First-principles data

* Ge(100)-(2×1):Cl with one Cl per dimer atom, etch step (*Ge)2GeCl2 + H2O(g) → (*Ge)GeCl2(OH) + *GeH (H2O breaking the Ge-Ge back bond; once the site has reacted with 1 Cl2), cell area 1.28 nm²: r²SCAN+rVV10 (remark: includes the strain of a crowded layer; the saddle covers only a later part of the step) Ge-O distance at the transition state (a bond that the reaction forms) 1.84 Å, Ge-H distance at the transition state (a bond that the reaction forms) 1.73 Å, scissile O–H bond length in the transition structure 1.30 Å, scissile Ge–Ge bond length in the transition-state geometry 3.96 Å, TS imaginary frequency (lower bound) 864 1/cm